DFT results

[r²SCAN] CrPdP (11-21) (P-62m), terminated by 2 P over 2 Cr and, on the other side, terminated by P over Pd: surface energy averaged over both terminations = 1.14 J/m2, mean tensile surface stress averaged over in-plane directions = 1.8 N/m
[r²SCAN] Pt5SnP (100) (P4/mmm), terminated by Pt3P over Pt2Sn and, on the other side, terminated by Pt2Sn over Pt3P: surface energy averaged over both terminations = 1.38 J/m2, mean tensile surface stress averaged over in-plane directions = 2.8 N/m
[r²SCAN] Sr2LaSbO6 (P21/c), (001) surface, ending in O over O and LaSb and, on the other side, ending in O over 2 Sr, O, 2 O, LaSb, 2 O, O, 2 Sr, O and O: surface energy averaged over both terminations = 1.05 J/m2, filled surface-state level above Ev = 0.29 eV, depth of empty surface states below the conduction band minimum = 1.09 eV, mean tensile surface stress averaged over in-plane directions = 0.8 N/m
[r²SCAN] Sc4Mg3Ni (001) (P4/mmm), terminated by Mg over Sc, Mg and Sc and, on the other side, terminated by Sc over Ni: surface energy averaged over both terminations = 0.97 J/m2, mean tensile surface stress averaged over in-plane directions = 0.5 N/m